Computed values

compound  case  method  remark  transition level above valence band of In0.5Ga0.5As (+1/0) [eV]  transition level above valence band of In0.5Ga0.5As (+1/-1) [eV]
As on Ga's site with added H near the interface of Al2O3 on As-terminated In0.5Ga0.5As(001)  5.5 Å into the In0.5Ga0.5As from interface 1, the upper As-terminated (001) face of In0.5Ga0.5As against Al2O3  HSE  one site in one model; one charge is only metastable; the passivant doesn't stay bonded at the defect; this method missed its lab check  0.66  0.62